A C–F defect pair (C(O)–F(O)) in alpha-Al2O3 (most favourable atomic arrangement for each defect charge) was studied in HSE06 (remark: the supercell may bias an open shell's anisotropy; not checked against measurements), where its lowest eigenvalue of the elastic dipole tensor in charge state 0 (positive for lattice expansion) equals 8.1 eV, its middle principal value of the elastic dipole tensor Pij at q = 0 (positive = expands the crystal) equals 11.3 eV and its P1 in the 0 charge state (elastic dipole principal values ordered P1 ≥ P2 ≥ P3, positive for dilatation of the crystal) equals 17.7 eV.
A F–Si defect pair (F(O)–Si(Y)) in cubic O3Y2 [Ia-3, cubic] (most favourable atomic arrangement for each defect charge) was studied in r²SCAN (remark: not checked against measurements), where its lowest eigenvalue of the elastic dipole tensor in charge state 0 (positive for lattice expansion) equals -9.4 eV, its middle principal value of the elastic dipole tensor Pij at q = 0 (positive = expands the crystal) equals -5.2 eV and its P1 in the 0 charge state (elastic dipole principal values ordered P1 ≥ P2 ≥ P3, positive for dilatation of the crystal) equals 8.0 eV.
Sr on Hf's site next to interstitial H in HfO2 [Pca21] (in its lowest form at each charge) was studied in DD-r²SCAN (remark: not checked against measurements), where its algebraically smallest eigenvalue of Pij, the elastic dipole tensor, in the -3 charge state with EF at the valence-band edge (positive if the crystal expands) equals 16.1 eV, its P2 (principal elastic dipole components ordered P1 ≤ P2 ≤ P3, positive = expansive), q = -3, EF = E_VBM equals 23.4 eV and its maximum principal elastic dipole, charge -3, EF − E_VBM = 0 (positive for expansion) equals 37.5 eV.
Within r²SCAN, a B–B defect pair (B(Be)–B(Be)) in bromellite (BeO) (most favourable atomic arrangement for each defect charge) (remark: not checked against measurements) is found to have a lowest eigenvalue of the elastic dipole tensor in charge state 0 (positive for lattice expansion) of -10.6 eV, a middle principal value of the elastic dipole tensor Pij at q = 0 (positive = expands the crystal) of 0.0 eV and a P1 in the 0 charge state (elastic dipole principal values ordered P1 ≥ P2 ≥ P3, positive for dilatation of the crystal) of 21.0 eV.
Interstitial Au in alpha-quartz GeO2 [P3121] (in the lowest form on its migration path) was studied in HSE06 (remark: a rival form or path lies close; not checked against measurements), where its algebraically smallest eigenvalue of Pij, the elastic dipole tensor, in the +1 charge state with EF at the valence-band edge (positive if the crystal expands) equals 3.1 eV, its P2 (principal elastic dipole components ordered P1 ≤ P2 ≤ P3, positive = expansive), q = +1, EF = E_VBM equals 3.6 eV and its maximum principal elastic dipole, charge +1, EF − E_VBM = 0 (positive for expansion) equals 6.5 eV.
An As–B defect pair (As(Si)–B(C)) in 4H-CSi (most favourable atomic arrangement for each defect charge) was studied in HSE06 (remark: not checked against measurements), where its lowest eigenvalue of the elastic dipole tensor in charge state 0 (positive for lattice expansion) equals 9.1 eV, its middle principal value of the elastic dipole tensor Pij at q = 0 (positive = expands the crystal) equals 9.8 eV and its P1 in the 0 charge state (elastic dipole principal values ordered P1 ≥ P2 ≥ P3, positive for dilatation of the crystal) equals 10.0 eV.
Within HSE06, a B–Si defect pair (B(Si)–Si(Hf)) in HfO4Si [I41/amd, tetragonal] (most favourable atomic arrangement for each defect charge) (remark: the supercell may bias an open shell's anisotropy; not checked against measurements) is found to have an algebraically smallest eigenvalue of Pij, the elastic dipole tensor, in the -2 charge state with EF at the valence-band edge (positive if the crystal expands) of -7.9 eV, a P2 (principal elastic dipole components ordered P1 ≤ P2 ≤ P3, positive = expansive), q = -2, EF = E_VBM of -2.4 eV and a maximum principal elastic dipole, charge -2, EF − E_VBM = 0 (positive for expansion) of 0.8 eV.
Within HSE06, an As interstitial (As(i)) in N2OSi2 [Cmc21, orthorhombic] (in the energetically most favorable arrangement on its migration route) (remark: a rival form or path lies close; not checked against measurements) is found to have an algebraically smallest eigenvalue of Pij, the elastic dipole tensor, in the +1 charge state with EF at the valence-band edge (positive if the crystal expands) of -0.3 eV, a P2 (principal elastic dipole components ordered P1 ≤ P2 ≤ P3, positive = expansive), q = +1, EF = E_VBM of 4.9 eV and a maximum principal elastic dipole, charge +1, EF − E_VBM = 0 (positive for expansion) of 11.3 eV.
Within DD-r²SCAN, a N–Zr defect pair (N(O)–Zr(Si)) in quartz (O2Si) [P3221, trigonal] (most favourable atomic arrangement for each defect charge) (remark: the pair may not be bound; the supercell may bias an open shell's anisotropy; not checked against measurements) is found to have a lowest eigenvalue of the elastic dipole tensor in charge state 0 (positive for lattice expansion) of -0.3 eV, a middle principal value of the elastic dipole tensor Pij at q = 0 (positive = expands the crystal) of 6.0 eV and a P1 in the 0 charge state (elastic dipole principal values ordered P1 ≥ P2 ≥ P3, positive for dilatation of the crystal) of 12.1 eV.
Within r²SCAN, a Sb–Zn defect pair (Sb(Si)–Zn(Si)) in c-Si (most favourable atomic arrangement for each defect charge) is found to have an algebraically smallest eigenvalue of Pij, the elastic dipole tensor, in the -1 charge state with EF at the valence-band edge (positive if the crystal expands) of 6.9 eV, a P2 (principal elastic dipole components ordered P1 ≤ P2 ≤ P3, positive = expansive), q = -1, EF = E_VBM of 7.8 eV and a maximum principal elastic dipole, charge -1, EF − E_VBM = 0 (positive for expansion) of 7.8 eV.
A S–H defect pair (S(As)–H(i)) in CuAu-I ordered In0.5Ga0.5As (atomically ordered alloy, global-minimum geometry for each charge state q) was studied in DD-r²SCAN (remark: the pair may not be bound; not checked against measurements), where its algebraically smallest eigenvalue of Pij, the elastic dipole tensor, in the +2 charge state with EF at the valence-band edge (positive if the crystal expands) equals 1.3 eV, its P2 (principal elastic dipole components ordered P1 ≤ P2 ≤ P3, positive = expansive), q = +2, EF = E_VBM equals 5.6 eV and its maximum principal elastic dipole, charge +2, EF − E_VBM = 0 (positive for expansion) equals 10.9 eV.
Within DD-r²SCAN, a N interstitial (N(i)) in zinc-blende AsGa [F-43m, cubic] (most favourable atomic arrangement for each defect charge) (remark: the spin is unsure) is found to have an algebraically smallest eigenvalue of Pij, the elastic dipole tensor, in the +1 charge state with EF at the valence-band edge (positive if the crystal expands) of -4.5 eV, a P2 (principal elastic dipole components ordered P1 ≤ P2 ≤ P3, positive = expansive), q = +1, EF = E_VBM of 7.9 eV and a maximum principal elastic dipole, charge +1, EF − E_VBM = 0 (positive for expansion) of 14.1 eV.
Within HSE06, a C–Ta defect pair (C(O)–Ta(Zr)) in baddeleyite (O2Zr) (most favourable atomic arrangement for each defect charge) (remark: not checked against measurements) is found to have an algebraically smallest eigenvalue of Pij, the elastic dipole tensor, in the -1 charge state with EF at the valence-band edge (positive if the crystal expands) of -1.4 eV, a P2 (principal elastic dipole components ordered P1 ≤ P2 ≤ P3, positive = expansive), q = -1, EF = E_VBM of -0.3 eV and a maximum principal elastic dipole, charge -1, EF − E_VBM = 0 (positive for expansion) of 3.9 eV.
A W–vacancy defect pair (W(Ta)–V(Ta)) in rock-salt CTa [Fm-3m, cubic] (in the energetically most favorable arrangement on its migration route) was studied in r²SCAN (remark: a rival form or path lies close; not checked against measurements), where its lowest eigenvalue of the elastic dipole tensor (positive for lattice expansion) equals -8.3 eV, its intermediate eigenvalue of the elastic dipole tensor (positive for lattice expansion) equals -8.3 eV and its largest principal value of the elastic dipole tensor (positive for lattice expansion) equals -7.2 eV.
Within r²SCAN, a S–O defect pair (S(O)–O(i)) in monoclinic Ga2O3 (most favourable atomic arrangement for each defect charge) (remark: not checked against measurements) is found to have a lowest eigenvalue of the elastic dipole tensor in charge state 0 (positive for lattice expansion) of 19.1 eV, a middle principal value of the elastic dipole tensor Pij at q = 0 (positive = expands the crystal) of 21.4 eV and a P1 in the 0 charge state (elastic dipole principal values ordered P1 ≥ P2 ≥ P3, positive for dilatation of the crystal) of 29.8 eV.
Within DD-r²SCAN, a C–Y defect pair (C(N)–Y(Al)) in wurtzite AlN (most favourable atomic arrangement for each defect charge) (remark: the pair may not be bound; not checked against measurements) is found to have an algebraically smallest eigenvalue of Pij, the elastic dipole tensor, in the -1 charge state with EF at the valence-band edge (positive if the crystal expands) of 7.7 eV, a P2 (principal elastic dipole components ordered P1 ≤ P2 ≤ P3, positive = expansive), q = -1, EF = E_VBM of 31.3 eV and a maximum principal elastic dipole, charge -1, EF − E_VBM = 0 (positive for expansion) of 31.3 eV.
Within HSE06, a Be–F defect pair (Be(Ga)–F(N)) in wurtzite GaN [P63mc, hexagonal] (most favourable atomic arrangement for each defect charge) (remark: not checked against measurements) is found to have an algebraically smallest eigenvalue of Pij, the elastic dipole tensor, in the -1 charge state with EF at the valence-band edge (positive if the crystal expands) of -12.9 eV, a P2 (principal elastic dipole components ordered P1 ≤ P2 ≤ P3, positive = expansive), q = -1, EF = E_VBM of -1.9 eV and a maximum principal elastic dipole, charge -1, EF − E_VBM = 0 (positive for expansion) of 7.1 eV.
A Si–C defect pair (Si(C)–C(i)) in C [Fd-3m, cubic] (most favourable atomic arrangement for each defect charge) was studied in HSE06, where its algebraically smallest eigenvalue of Pij, the elastic dipole tensor, in the +1 charge state with EF at the valence-band edge (positive if the crystal expands) equals 37.1 eV, its P2 (principal elastic dipole components ordered P1 ≤ P2 ≤ P3, positive = expansive), q = +1, EF = E_VBM equals 47.2 eV and its maximum principal elastic dipole, charge +1, EF − E_VBM = 0 (positive for expansion) equals 82.4 eV.
Within GGA-PBEsol, a Ni interstitial (Ni(i)) in zinc-blende BN (in the energetically most favorable arrangement on its migration route) (remark: not checked against measurements) is found to have a lowest eigenvalue of the elastic dipole tensor in charge state 0 (positive for lattice expansion) of 23.6 eV, a middle principal value of the elastic dipole tensor Pij at q = 0 (positive = expands the crystal) of 42.2 eV and a P1 in the 0 charge state (elastic dipole principal values ordered P1 ≥ P2 ≥ P3, positive for dilatation of the crystal) of 42.2 eV.
Within DD-r²SCAN, a Cd–H defect pair (Cd(Ga)–H(i)) in zinc-blende GaP [F-43m, cubic] (most favourable atomic arrangement for each defect charge) (remark: the pair may not be bound; not checked against measurements) is found to have an algebraically smallest eigenvalue of Pij, the elastic dipole tensor, in the -2 charge state with EF at the valence-band edge (positive if the crystal expands) of 5.7 eV, a P2 (principal elastic dipole components ordered P1 ≤ P2 ≤ P3, positive = expansive), q = -2, EF = E_VBM of 7.7 eV and a maximum principal elastic dipole, charge -2, EF − E_VBM = 0 (positive for expansion) of 8.0 eV.